DFT results

When a Zn atom (neighbours O at 1.88, 1.90 and 1.95 Å; nearest metal Zn at 3.07 Å; 2.02 Å from the defect) at an O vacancy (charge +1; the missing O was bonded to 1 Ga and 2 Zn; nearest metals Ga at 1.6 Å, Zn at 2.0 Å, Zn at 2.4 Å, Ga at 2.7 Å and Ga at 2.7 Å) in amorphous InGaZnO4 (cooled at 270 K/ps) is calculated with HSE06 on r2SCAN geometries (remark: a learned potential made the glass; this form is never the stable one in HSE06), the spin-up minus spin-down s-electron count in the atomic PAW sphere is 0.003 electrons, the α minus β p-electron population in the atom's PAW sphere is 0.012 electrons and the d-orbital spin population in the atom's PAW sphere is 0.011 electrons.
When an O atom (neighbours Zn at 1.91 Å (which has 5 O), Zn at 1.94 Å (4 O), In at 2.15 Å (4 O); 2.87 Å from the defect) at an O vacancy (charge +1; the missing O was bonded to 3 In; nearest metals In at 1.5 Å, In at 1.9 Å, In at 3.4 Å, Zn at 3.5 Å and In at 3.5 Å) in amorphous In-Zn oxide (In:Zn = 2:1) is calculated with r2SCAN meta-GGA (remark: a learned potential made the glass; it may ionize in a larger cell; this form is never the stable one in HSE06), the spin-up minus spin-down s-electron count in the atomic PAW sphere is 0.005 electrons and the α minus β p-electron population in the atom's PAW sphere is 0.055 electrons.
When a Ga atom (neighbours O at 1.84, 1.89, 1.91 and 1.94 Å; nearest metal Ga at 2.72 Å; 1.71 Å from the defect) at an O vacancy (charge +1; the missing O was bonded to 3 Ga; nearest metals Ga at 1.7 Å, Ga at 1.7 Å, Ga at 2.5 Å, Ga at 3.1 Å and Ga at 3.1 Å) in Ga2O3 in the amorphous phase is calculated with HSE06 on r2SCAN geometries (remark: a learned potential made the glass; this form is never the stable one in HSE06), the spin-up minus spin-down s-electron count in the atomic PAW sphere is 0.043 electrons, the α minus β p-electron population in the atom's PAW sphere is 0.051 electrons and the d-orbital spin population in the atom's PAW sphere is 0.019 electrons.
We ran LAK on r2SCAN geometries on an In atom (neighbours O at 2.09, 2.11, 2.24, 2.34 and 2.49 Å; nearest metal Zn at 2.94 Å; 1.93 Å from the defect) with the most spin in its sphere at an O vacancy (charge +1; the missing O was bonded to 1 In, 1 Ga and 1 Zn; nearest metals In at 1.9 Å, Zn at 2.2 Å, Ga at 2.8 Å, Zn at 3.1 Å and Zn at 3.3 Å) in amorphous In-Ga-Zn oxide (In:Ga:Zn = 1:1:4) (remark: a learned potential made the glass; it may ionize in a larger cell; this form is never the stable one in HSE06) and found that its spin-up minus spin-down s-electron count in the atomic PAW sphere is 0.131 electrons, its α minus β p-electron population in the atom's PAW sphere is 0.058 electrons and its d-orbital spin population in the atom's PAW sphere is 0.002 electrons.